Simulation summary

Calculations on trigonal Co9B2CSn3 (P-3m1) with r2SCAN-L yield a calculated energy gap of 0.00 eV.
Calculations on the (110) surface of CsNa2Bi (Fm-3m) (8.6 Å film) with TM yield a calculated energy gap of 0.00 eV.
With r²SCAN, we obtain for a (010) slab of tetragonal Ta4NbGe3 (tantalum niobium germanide) (I4/mcm) (slab thickness = 10.1 Å) a calculated energy gap of 0.00 eV.
Calculations on a (11-20) slab of hexagonal CaYS2 (calcium yttrium sulfide) (P63/mmc) (slab thickness = 3.9 Å) with HSE yield a calculated energy gap of 0.00 eV.
Calculations on monoclinic LaGaTeSe (Pm) with HSE yield a calculated energy gap of 1.90 eV.
With HSE, we obtain for HfTiCu3 (P4/nmm) a calculated energy gap of 0.00 eV.
With r²SCAN, we obtain for the (110) surface of Ir3ZnGa2 (P4/mmm) (4.3 Å film) a calculated energy gap of 0.00 eV.
Calculations on monoclinic Pt-Au-Ag compound Pt2Au3Ag2 (C2/m) with HSE yield a calculated energy gap of 0.00 eV.
Calculations on TlCl (Fm-3m) with evGW0@r2SCAN yield a calculated energy gap of 4.14 eV. As measured, TlCl (cubic, Pm-3m) has a band gap of 3.2 eV.
With HISS, we obtain for a (11-20) slab of hexagonal CaHgO2 (calcium mercury oxide) (P63/mmc) (slab thickness = 7.1 Å) a calculated energy gap of 4.52 eV.
Calculations on a (010) slab of monoclinic GaAlBAs3 (Cm) (slab thickness = 3.8 Å) with HSE yield a calculated energy gap of 2.33 eV.
Calculations on orthorhombic ordered HgS0.75Te0.25 (Pmn21) with MS1 yield a calculated energy gap of 0.00 eV.
With DD-RSH-CAM, we obtain for In3Al2B3P8 (P222) a calculated energy gap of 1.13 eV.
With HISS, we obtain for the (11-20) surface of YScAl2N4 (R3m) (7.8 Å film) a calculated energy gap of 2.58 eV.
With HSE, we obtain for tetragonal Mg-La-Y compound MgLaY (I4mm) a calculated energy gap of 0.00 eV.
Calculations on a (010) slab of monoclinic Co-Cu compound CoCu7 (P21/m) (slab thickness = 6.2 Å) with r²SCAN yield a calculated energy gap of 0.00 eV.